| formula | space group | system | method | remark | result |
|---|---|---|---|---|---|
| La2S5Sn | #55 | - | r²SCAN with HSE06 band edges | - | p type limit above valence band -0.01 eV; n type limit below conduction band -0.81 eV |
| monoclinic MnO6V2(10-1) surface | - | outermost layer O, subsurface O and VO | r²SCAN+U | - | tensile surface stress averaged over directions 2.5 N/m |
| WSe2 | - | Si migration by the interstitial mechanism, bulk 2H, charge 0 | RPA+ on r²SCAN's orbitals | r2SCAN's gap at that k-point is only 0.29 eV in one structure, and the RPA is unsure at small gaps; this method missed its lab check | migration barrier (within the (0 0 1) plane) 0.93 eV |
| K2PtTe2(011) surface | #71 | outermost layer K, subsurface Te | r²SCAN+rVV10 | - | surface energy 0.29 J/m2 |
| cubic O3Y2 | - | F_O–N_O complex | hybrid DFT (HSE06) | F_O–N_O(+5) may not be converged | net spin moment (charge +5) 1 μB |
| Heusler AlPd2Ti(110) surface | - | outermost layer AlPd2Ti, subsurface AlPd2Ti | DFT (r2SCAN) | - | tensile surface stress averaged over directions 2.8 N/m |
| SiGe | F-43m | Au migration by the interstitial mechanism, ordered zinc-blende, charge +1 | hybrid DFT (HSE06) | - | migration barrier (in all three dimensions) 0.31 eV |
| TlLuTe2 | R-3m | interstitial H, in the growth that favours it most | r²SCAN+rVV10 with HSE06 band edges | - | formation energy with Fermi level at valence band top (charge +1) 2.26 eV; formation energy with Fermi level at valence band top (charge 0) 1.61 eV; formation energy with Fermi level at valence band top (charge -1) 1.62 eV |